First-principles data

r²SCANh predicts that LiMgP (space group R-3m, #166) has a calculated minimum direct energy gap of 2.951 eV.
WC gives PtRb2 (space group Fm-3m, #225) a calculated band gap Eg of 1.46 eV.
SevenNet-0 (machine-learned potential) predicts that HgNb3 (space group Pm-3n, #223) has an average volume per atom of 18.7 A^3/atom.
PET-OMAD-S (machine-learned potential) predicts that CSi9 (space group I-4, #82) has a Hill-averaged shear modulus GH of 65.31 GPa, a Young's modulus (Voigt–Reuss–Hill average) of 162.2 GPa, a stiffness matrix element C11 of 176.8 GPa, a stiffness matrix element C12 of 63.73 GPa, a stiffness matrix element C13 of 71.84 GPa and a stiffness matrix element C33 of 173.9 GPa.